DFT results

WC predicts that orthorhombic Sn3GeO8 (C222, #21) (remark: doubtful: it includes the strain energy of another functional's geometry) has a ΔE_mix vs. I41/amd SnO2 and I41/amd GeO2 of 30.72 meV atom⁻¹.

PET-OMat-S (machine-learned potential) gives orthorhombic SnGeO4 (F222, #22) a ΔE_mix vs. I41/amd SnO2 and I41/amd GeO2 of 49.34 meV atom⁻¹.